{"formula": "rock salt strontium telluride(100) surface", "case": "outermost layer SrTe, subsurface SrTe, from the bulk band edges", "xc": "HSE06 hybrid DFT", "ionization energy [eV]": 4.92}